Calculated properties

Calculations on In2Ga4O9 (P63/mcm) with r2SCAN meta-GGA yield a hole mass in the heaviest direction of 8.73 mₑ, a holes' distance to the next band at their edge of 0.26 eV, an electrons' least distance to the next band, among the states near their edge of 1.85 eV, a holes' least distance to the next band, among the states near their edge of 0.06 eV, a distance from the electrons' edge to the other spin's of 0.00 eV and a distance from the holes' edge to the other spin's of 0.00 eV.
With r2SCAN meta-GGA, we obtain for Y2ZnGa2O7 (P6_3mc, hexagonal) a hole mass in the heaviest direction of 9.65 mₑ, a holes' distance to the next band at their edge of 0.04 eV, an electrons' least distance to the next band, among the states near their edge of 0.00 eV, a holes' least distance to the next band, among the states near their edge of 0.00 eV, a distance from the electrons' edge to the other spin's of 0.00 eV and a distance from the holes' edge to the other spin's of 0.00 eV.
With r2SCAN meta-GGA, we obtain for BaCN2 (R-3m) a hole mass in the heaviest direction of 1.953 mₑ and a holes' distance to the next band at their edge of 0.00 eV.
With r2SCAN meta-GGA, we obtain for Mn2TlAsSe (I4mm, tetragonal) a hole mass in the heaviest direction of 7.82 mₑ, a holes' distance to the next band at their edge of 0.28 eV, an electrons' least distance to the next band, among the states near their edge of 0.34 eV and a holes' least distance to the next band, among the states near their edge of 0.06 eV.